First-principles data

## Si, Os_i defect, charge 0, spin 1, about Td symmetry, nucleus: Si with 4 Si at 2.32 to 2.39 Å and 1 Os at 2.45 Å, 2.45 Å from the atom with the most spin, mean of 4 alike
r2SCAN on HSE06 geometries results
net unpaired spin inside the atomic Voronoi polyhedron: 0.158 electrons

## reaction of adsorbed AlCl with adsorbed H to form adsorbed Al and adsorbed HCl on Al-terminated RuAl(100)
harmonic transition-state theory on optB88-vdW//rev-vdW-DF2 results
remark: the same calculation in rev-vdW-DF2 missed its lab check on barriers; the path may rise further; only an estimate, as no saddle converged
log10 of the forward rate constant in s⁻¹ at 200 °C, per site at unit coverages: -6.0
log10 of the forward rate constant in s⁻¹ at 300 °C, per site at unit coverages: -2.4
log10 of the forward rate constant in s⁻¹ at 400 °C, per site at unit coverages: 0.1

## SiFCH3(ads) → CH3(ads) + SiF(ads) on C54-phase TiSi2(111) with Si termination
r2SCAN+rVV10//rev-vdW-DF2 results
remark: the same calculation in rev-vdW-DF2 missed its lab check; the surface itself rearranges
forward barrier Ea,fwd, referenced to the adsorbed reactant: 1.48 eV

## H3PO4-aided aqueous reaction of water with the SiO2 model cluster Si(OH)3-OSi(OH)3 that breaks the Si–O bond, 3 further explicit waters, etchant at 1 mol/L, associative path
LC-ωPBE-D3(BJ)/SMD//B3LYP-D4 results
remark: this method missed its lab check; the change with temperature is unreliable; a lower path may exist
log10 of the pseudo-first-order Eyring rate constant per bond in s⁻¹ at 80 °C and 1 mol/L etchant: -2.4
log10 of the pseudo-first-order Eyring rate constant per bond in s⁻¹ at 160 °C and 1 mol/L etchant: -1.8

## SrTiO3 in the amorphous state, reaction Ti-O + H2O → Ti-OH + H-O of one molecule with one Ti-O bond, mean over 3 typical bonds
r2SCAN on r2SCAN+rVV10 geometries results
remark: barely checked against measurements; a learned potential made the glass; probably about 0.2 eV too low, to judge by coupled cluster on molecules; the search is unsure in glasses with a metal; at some sites the attacked bond doesn't fully break; at some sites a higher saddle may lie on the way
E(TS) − E(free molecule) − E(empty glass): 0.79 eV

## amorphous Al2O3 with 7.2 OH/nm², reaction [C4H9O3P]H* + MoO2Cl2 → [C4H9O3P]MoOCl2(OH)* at a full inhibitor layer of butylphosphonic acid (bound by BuPO3H2 + OH* → PC4H10O3* + H2O; 5.4 per nm²), 1.11 nm² cell
r2SCAN+rVV10 results
remark: an unconfirmed saddle; one patch of a glass that a learned potential made; the reference layer relaxed to a lower form; the slab has a lower form
shorter of the two H-O distances involved in the reaction at the transition state: 1.16 Å
longer reacting H-O distance at the transition state: 1.30 Å
reacting Mo-O distance at the transition state: 2.17 Å

## BPSG dielectric containing three boron and two phosphorus atoms per 14 silicon atoms (represented by Si28B6P4O75), reaction Si-O + H2O → Si-OH + H-O of one molecule with one Si-O bond, at one 1.61 Å bond picked as typical, with the attacked Si bonded to 4 O, and the leaving O to 2 Si at an angle of 144° to the bond
r2SCAN+rVV10 results
remark: this method missed its lab check on reaction energies; the glass is a bond-switching model
ΔG_rxn (25 °C, each gas at 1 bar): 1.01 eV
ΔG_rxn (400 °C, each gas at 1 bar): 1.66 eV
ΔG_rxn (900 °C, each gas at 1 bar): 2.49 eV

## second intermediate in the aqueous cleavage of the Si-O bond of SiF-O at a corner of the cage Si4O6, whose other corners bear H (a cluster model of SiO2) by acid hydrolysis with H3O⁺, 3 further explicit waters, etchant at 1 mol/L, associative path; at this point: adduct
ωB97M-V/SMD//B3LYP-D4 results
Si(central)–O(leaving) Wiberg index: 0.60
IAO net charge q(Si) of the central atom: 1.87 e
IAO charge on the leaving O: -1.02 e

## Si3Ge (P-4m2) with C on 4.17% of the Si sites (1.5×10²¹ cm⁻³), ordered alloy, periodic array of neutral dopants, site beside 4 Si, at the undoped r2SCAN lattice, site symmetry -42m, no spin-orbit coupling
TASK on r2SCAN geometries results
remark: not checked against measurements; another form is close in energy, and other methods may prefer it
CB velocity ratio (doped/undoped, corrected for zone folding, at the EF expected for 1 e⁻ per dopant): 0.96
retained spectral weight (unfolded conduction band, at the level for 1 electron/dopant): 91 %
relative C weight in conduction-band states at the one-electron-per-dopant filling level: 1.8 %
contribution of the replaced host atom to the conduction band before doping, at the Fermi level for one electron per dopant: 2.0 %

## bare Ge(100), with buckled dimers (p(2×2)), surface Ge atom (bonded to 3 Ge, and to C of the adsorbate; 0.6 Å below the adsorbate-free surface's top heavy atom) beside reacted Mo(CO)6 (split into C5MoO5 (on Ge) and CO (on Ge)), coverage 0.78 per nm²
r2SCAN on r2SCAN+rVV10 geometries results
remark: other products may be lower
Bader effective charge of germanium in the ground state: 0.23 e
final-state partial charge on Ge from Bader analysis, including the charge of the core hole: 0.13 e

## hydroxylated rutile SnO2(110), with 4.7 terminal OH and 4.7 bridging OH per nm², Si atom (in C3H9Si; bonded to 3 C, and to O of the surface) of the adsorbed product of the step O-H* + SiMe3(NMe2) → O-SiMe3* + HNMe2, coverage 0.78 per nm²
r2SCAN ΔSCF on r2SCAN+rVV10 geometries results
remark: not checked against measurements; the product may have lower forms
Si 2p3/2 binding energy shift with respect to Si bound to one N and 3 C in gaseous (dimethylamino)trimethylsilane: -0.37 eV
initial-state part of the Si 2p3/2 shift (relative to Si bonded to N and 3 C in gaseous SiMe3(NMe2)): 0.48 eV
final-state (screening) part of the Si 2p3/2 shift (relative to Si bonded to N and 3 C in gaseous SiMe3(NMe2)): -0.85 eV

## intermediate in the aqueous oxidation of the Si-Si bond of Si(BH3⁻)(SiH3)(OH)-SiH3 (a cluster model of silicon with boron) by HO2⁻, 3 further explicit waters, etchant at 1 mol/L, multistep oxidation; at this point: with the bond whole
B3LYP-D4/C-PCM results
remark: continuum solvation is poor at so high a charge
Si(central)–Si(leaving) bond length: 2.362 Å

## the gas-phase reaction IrCp(cod) → IrCp + cod, cod: 1,5-cyclooctadiene
PBE0-D3(BJ) results
remark: not checked against measurements
bond dissociation enthalpy at 298 K: 501.4 kJ mol⁻¹
ΔS(298 K, 1 bar) for the reaction: 213 J/(mol K)

## (109)[010] symmetric tilt grain boundary in C11b MoSi2
PBEsol + Landauer transport results
remark: the same calculation in r2SCAN missed its lab check on pure metals' clean boundaries; sensitive to the cell, as the crystal has few channels
RA product: 7.75 fΩ m²
mean electron reflection probability: 53.6 %
ballistic Landauer conductance per unit area: 0.06918 ×10¹⁵ S/m²

## CCHCO* on Ru(0001)
RPBE//rev-vdW-DF2 results
remark: the same calculation in rev-vdW-DF2 missed its lab check
ΔE_form with CH4, H2O and H2 gases as the energy reference: 4.44 eV

## Mo(OH)Cl3* dissociation into MoCl3* and OH* on Mo(110)
harmonic transition-state theory on r2SCAN+rVV10//rev-vdW-DF2 results
remark: the same calculation in rev-vdW-DF2 missed its lab check on barriers; the path may rise further; only an estimate, as no saddle converged; further bonds break past the saddle
log10(kf/s⁻¹) at 200 °C: 8.7
log10(kf/s⁻¹) at 300 °C: 9.4
log10(kf/s⁻¹) at 400 °C: 9.8
300 °C reverse rate constant per site at unit coverages, log10(k/s⁻¹): 12.9

## MgO, N_O defect, charge +1, 2 unpaired electrons
PBEsol (partly with r2SCAN force constants) + T-matrix results
remark: not checked against measurements; the defect's scattering is probably a little low; a weak resonance can come from the cell's size; leaves out scattering by the defect's spin or reorientation; sensitive to a small gap between the defect's levels
ν_res for phonon scattering: 3.1 THz

## (10-10) face of AlN with one F adsorbed on each topmost Al site and one H on each topmost N site, etch step *AlF + *NH + HF(g) + HF(g) → *AlF-F + *NH-H + HF(g) (HF splitting its H-F bond over AlF and NH, with a second HF as the proton's relay), 0.93 nm² cell
rev-vdW-DF2//r2SCAN+rVV10 results
remark: not checked against measurements; a better way to the gas may need less
effective barrier (largest energy rise from an earlier to a later state along the pathway, including desorption): 2.19 eV

## the gas-phase dissociative electron attachment e⁻ + InMe2(SiH3) → InMe(SiH3)⁻ + CH3
PBE0-D3(BJ)//ωB97X-D3(BJ) results
remark: not checked against measurements
0 K thermochemical threshold energy: 1.00 eV

## gas-phase reaction ReF6 + H2O → ReF5(OH) + HF
CCSD(T)//PBE0-D3(BJ) results
remark: not checked against measurements; spin-orbit coupling is treated only roughly; the barrier from the reactants' complex may be much higher
one-step enthalpic barrier at 298 K, measured from the isolated reactants: 68.5 kJ mol⁻¹

## amorphous TiO2 with 4.1 OH per nm², reaction MoCl5 → MoCl4* + Cl* at a full inhibitor layer of bis(dimethylamino)dimethylsilane (bound by SiMe2(NMe2)2 + H* → SiC4H12N* + C2H7N; 2.0 per nm²), 1.46 nm² cell, gas at 10 Pa
transition-state theory on rev-vdW-DF2//r2SCAN+rVV10 results
remark: not checked against measurements; one patch of a glass that a learned potential made; the adsorbed precursor is ionized, so this holds only at about one per cell; with estimated vibrations
base-10 logarithm of the unimolecular rate constant from the adsorbed state in s⁻¹ at 400 °C: 8.8

## a-InGaZnO4 cooled at a rate of 3 × 10¹² K/s, Ga atom (bonded to 4 O; 3.18 Å from the defect) at an O vacancy holding one H (charge -1; as H on metal; the missing O was bonded to 2 Ga and 2 Zn; nearest metals Zn at 1.3 Å, Zn at 1.6 Å, Ga at 2.3 Å, In at 2.8 Å and Ga at 3.2 Å)
HSE06 on r2SCAN geometries results
remark: such values missed their lab check; a learned potential made the glass; it may ionize in a larger cell; metals trap two of the electrons, and in HSE06 such forms are almost never as stable as charge +1
C_Q(⁷¹Ga): 21.8 MHz

## zinc-blende GeSi, Cu_Ge defect
DD-RSH-CAM results
remark: this method missed its lab check on levels
zero-phonon transition energy for hole capture by the q = -2 defect: 0.68 eV
dFC (hole capture, initial charge state -2): 0.11 eV
mean energy of the phonons coupled to hole capture by a centre of charge -2: 36 meV
Huang–Rhys factor (lower bound) for hole capture in the -2 charge state: 3.0
classical NMP hole-capture barrier (initial charge state -2): 0.75 eV
photoluminescence peak energy for radiative recombination of a valence-band hole with the defect in charge state -2: 0.57 eV

## phosphosilicate glass with one P to eight Si (modelled as Si32P4O74), one Ne atom, at one cell's lowest site, centred 2.93 Å from the nearest atom of the undisturbed glass, closest contact Ne to O 2.94 Å, at rest
r2SCAN+rVV10 results
remark: the glass is a bond-switching model
atoms-in-molecules (AIM) charge on neon: -0.02 e
maximum host-atom displacement: 0.01 Å
strain energy stored in the glass: 0.00 eV

## H in an interstitial site at the Si-terminated 3C-SiC(111)/Si-terminated NiSi2(111) coincidence boundary, most stable site, one solute atom per 1.13 nm², matched at 9:13 surface cells, rotated by 13.9°, SiC strained by 2.9% and 2.9%
r2SCAN results
remark: an idealized interface, with no sites tried inside the SiC
nearest Si neighbour distance from the H solute: 1.46 Å
q_Bader of the H solute: -0.73 e
atomic volume of the H solute (Voronoi): 12.1 Å3

## gaseous TaCl5(AsH3), name: (arsine)pentachlorotantalum
PBE0-D3(BJ)//ωB97X-D3(BJ) results
remark: not checked against measurements
first vertical ionization energy: 10.13 eV
vertical electron affinity (VEA): 2.06 eV
EA_ad: 2.35 eV
VDE of the anion: 2.68 eV

## gaseous Mg(O2CH)2, name: bis(formato)magnesium
ωB97X-D3(BJ) results
central atom–ligand distance d(Mg–O): 2.016 Å
O-Mg-O bond angle (min.): 66 deg
largest ∠O–Mg–O: 135 deg

## GaP, Sn_P defect
r2SCAN with HSE06 band edges results
remark: such peaks were too low in GaN; this method missed its lab check on levels
peak emission energy Eem for electron capture at charge 0 (if radiative): 1.24 eV

## reaction Cu(Me-amd)* + H* → Cu* + HMe-amd* on Al-terminated θ-CuAl2(001), HMe-amd: N,N'-dimethylacetamidine, Me-amd: N,N'-dimethylacetamidinate
r2SCAN+rVV10//rev-vdW-DF2 results
remark: the same calculation in rev-vdW-DF2 missed its lab check; the surface itself rearranges; only an estimate, as no saddle converged
activation energy relative to the separately adsorbed reactants: 0.97 eV

## surface reaction CF(a) → C(a) + F(a) on the Co(0001) facet
rev-vdW-DF2 results
length of the breaking C-F bond in the transition state: 1.87 Å
magnitude of the imaginary vibrational wavenumber at the saddle point, slab kept rigid: 226 1/cm
net charge on the adsorbate at the saddle point (Bader partitioning): -0.95 e
E_ZPE(TS) − E_ZPE(IS): -0.05 eV

## rearranged form of bare β-Si3N4(0001), 1.50 nm² cell
HSE06//r2SCAN+rVV10 results
valence band maximum of the slab's upper half relative to vacuum: -6.97 eV
LUMO level of the upper half of the slab relative to vacuum: -2.82 eV

## amorphous In-Ga-Zn oxide (In:Ga:Zn = 2:2:1), O atom (bonded to 1 In, 1 Ga and 1 Zn at 1.82 to 2.09 Å), defect-free, quenched sample 8
HSE06 on r2SCAN geometries results
remark: such values missed their lab check; a learned potential made the glass
¹⁷O QCC (C_Q): 6.31 MHz